Calculations on the reaction Al(CH3)3(g) → Al(CH3)2* + CH3* (dissociative adsorption; Al(CH3)2 goes to the N atom and CH3 to the Al atom) at two bonded surface atoms (bare Al and bare N) on unpassivated clean AlN(11-20) surface (slab model with a 1.07 nm² lateral cell) with rev-vdW-DF2//r2SCAN+rVV10 (remark: not checked against measurements) yield an energy of adsorption before reaction, with negative values for bound states of -2.63 eV.